Computed values

When CoFeVO5 in C2/c, No. 15 is calculated with r2SCAN+U, the shear modulus is 57 GPa and the Young's modulus is 150 GPa.
We ran r²SCAN on BaMg2O3 in Immm, No. 71 and found that its shear modulus is 68 GPa and its Young's modulus is 171 GPa.
When RbFeTe2 in I-4m2, No. 119 is calculated with r²SCAN, the shear modulus is 14 GPa and the Young's modulus is 36 GPa.
When Ti2V3S6 in R-3, No. 148 is calculated with r²SCAN, the shear modulus is 64 GPa and the Young's modulus is 156 GPa.
We ran r2SCAN+U on MnO in P6_3/mmc, No. 194 and found that its shear modulus is 47 GPa and its Young's modulus is 129 GPa. In experiments on MnO (Fm-3m), the Young's modulus is 176 GPa (polycrystal, 298 K). In experiments on MnO (cubic, Fm-3m), the shear modulus is 66 GPa (polycrystal, 293 K).
When PuCmFe4 in R-3m is calculated with r²SCAN, the shear modulus is 25 GPa and the Young's modulus is 70 GPa.
When BiAl3Te3 in Cm is calculated with r2SCAN+rVV10, the shear modulus is 22 GPa and the Young's modulus is 54 GPa.
We ran r2SCAN+U on CuNiGeO4 in Imma and found that its shear modulus is 75 GPa and its Young's modulus is 198 GPa.
We ran r²SCAN on CrVO4-type GaPO4 and found that its shear modulus is 83 GPa and its Young's modulus is 203 GPa.
We ran r2SCAN+rVV10 on Ba3BiAs in Cmcm, No. 63 and found that its shear modulus is 12 GPa and its Young's modulus is 31 GPa.
We ran r2SCAN+U on AlV2O4 in C2/m and found that its shear modulus is 92 GPa and its Young's modulus is 241 GPa.
We ran r²SCAN on Sc3Ni4Pd8In in I4/mmm, No. 139 and found that its shear modulus is 67 GPa and its Young's modulus is 175 GPa.
We ran r²SCAN on Fe3Sb in P6_3/mmc, No. 194 and found that its shear modulus is 48 GPa and its Young's modulus is 126 GPa.
We ran r²SCAN on NaSr2TcO6 in P2_1/c, No. 14 and found that its shear modulus is 45 GPa and its Young's modulus is 116 GPa.
When YVO3 in Pnma is calculated with r2SCAN+U, the shear modulus is 94 GPa and the Young's modulus is 243 GPa.
We ran r²SCAN on YCuGa4 in Cmcm, No. 63 and found that its shear modulus is 34 GPa and its Young's modulus is 90 GPa.